First-principles data

| crystal | system | theory | remark | ¹⁷O NMR quadrupolar coupling parameter C_Q [MHz] |
|---|---|---|---|---|
| a-InGaZnO4 at a low density of 4.75 g/cm³ | O atom (bonded to 2 Ga and 1 Zn; 2.87 Å from the defect) at an O vacancy (charge +2; the missing O was bonded to 1 In and 2 Zn; nearest metals In at 2.3 Å, Zn at 2.5 Å, Zn at 2.8 Å, Ga at 3.2 Å and Ga at 3.4 Å) | HSE06 on r2SCAN geometries | such values missed their lab check; a learned potential made the glass | 4.97 |